RPBE on rescaled rev-vdW-DF2 geometries predicts that Si-terminated C54-TiSi2(111) with one Ti atom 4.7 Å below the surface replaced by Cl (axes a < b < c, Cl relaxes off the site) (remark: the same calculation in rev-vdW-DF2 missed its lab check on pure metals; the clean surface is partly reconstructed) has an E_sub (Cl from HCl(g) − ½H2(g), Ti to Ti(s)) of 6.12 eV.
r²SCAN+rVV10 on rescaled rev-vdW-DF2 geometries gives Si-terminated IrSi(011) with one Si atom in the surface plane replaced by C (axes b < a < c) (remark: the same calculation in rev-vdW-DF2 missed its lab check on pure metals) an energy cost of replacing one silicon atom by carbon, relative to gaseous CH4 less 2 H2 and to solid silicon of 4.37 eV and an energy of the impurity at this site relative to the same kind of site 4.5 Å deep (negative means more stable here) of -1.06 eV.
RPBE on rescaled rev-vdW-DF2 geometries predicts that a single oxygen solute atom on a substitutional site 1.8 Å below the (100) surface of iridium (O relaxes off the site) (remark: the same calculation in rev-vdW-DF2 missed its lab check on pure metals; the real surface reconstructs, unlike this one; metastable, as the impurity lies over 1 eV lower away from the site) has a substitutional formation energy E_f (μ_O from gaseous H2O minus H2, μ_Ir from bulk solid Ir) of 4.44 eV and an energy of the impurity at this site relative to the same kind of site 3.8 Å deep (negative means more stable here) of -0.14 eV.
r²SCAN+rVV10 on rescaled rev-vdW-DF2 geometries gives In substituting for one Ni atom at a depth of 4.0 Å in Ni/Si-terminated NiSi(111) (axes b < a < c) (remark: the same calculation in rev-vdW-DF2 missed its lab check on pure metals; metastable, as a structure with a displaced host atom lies over 1 eV lower) a substitution energy of In for Ni (In referenced to gas-phase InH3 minus 3/2 H2, Ni to ferromagnetic bulk Ni) of 1.64 eV.
RPBE on rescaled rev-vdW-DF2 geometries gives substitutional Ga at the Ni site 2.1 Å below the Al/Ni-terminated NiAl(110) surface (remark: the same calculation in rev-vdW-DF2 missed its lab check on pure metals) a substitution energy of Ga for Ni (Ga referenced to gas-phase GaH3 minus 3/2 H2, Ni to ferromagnetic bulk Ni) of 0.31 eV and an energy of the impurity at this site relative to the same kind of site 4.2 Å deep (negative means more stable here) of -0.39 eV.
r²SCAN+rVV10 on rescaled rev-vdW-DF2 geometries gives one In atom in Rh(100) (substitutional site, top surface layer) (remark: the same calculation in rev-vdW-DF2 missed its lab check on pure metals) a ΔE_sub (In from InH3(g) − 3/2 H2(g), Rh to Rh(s)) of -3.96 eV and an energy of the impurity at this site relative to the same kind of site 3.7 Å deep (negative means more stable here) of -1.58 eV.
rev-vdW-DF2 predicts that a single nitrogen solute atom on a substitutional site 1.4 Å below the (100) surface of molybdenum (N relaxes off the site) (remark: this method missed its lab check on pure metals; metastable, as a structure with a displaced host atom lies lower) has a ΔE_sub (N from NH3(g) − 3/2 H2(g), Mo to Mo(s)) of 0.37 eV and an energy of the impurity at this site relative to the same kind of site 4.6 Å deep (negative means more stable here) of -1.87 eV.
rev-vdW-DF2 gives the Al/Ru-terminated (110) face of RuAl with one bromine atom substituted at a top-layer aluminum site (Br relaxes off the site) (remark: this method missed its lab check on pure metals) an E_sub (Br from HBr(g) − ½H2(g), Al to Al(s)) of 0.95 eV and an energy of the impurity at this site relative to the same kind of site 4.2 Å deep (negative means more stable here) of -3.32 eV.